Calculated properties

r²SCAN run on TaC (tantalum monocarbide) in Fm-3m, No. 225, freestanding (110) thin film (t = 1.11 nm), 7-layer slab finished: g(EF), electronic density of states per atom at the Fermi level = 0.356 states/(eV atom)
LDA on PBEsol geometries run on Cu (copper) in Fm-3m, No. 225, palladium atoms randomly occupying copper lattice sites, 5.8 defects per 100 lattice sites finished: g(EF), electronic density of states per atom at the Fermi level = 0.29 states/(eV atom)